DFT results

- reaction of RuCl2(CO)3 with HCOOH to form Ru(HCOO)Cl(CO)3 and HCl in the gas phase: ωB97X-D3(BJ) distance between the newly bonded Ru and O atoms in the first product 2.13 angstrom, BO_Mayer(Ru–O) of the new bond in product 1 0.94, Hirshfeld charge q(Ru) in the first product 0.41 e, length of the newly formed H–Cl bond in the second product 1.28 angstrom, MBO of the newly formed H–Cl bond in product 2 0.99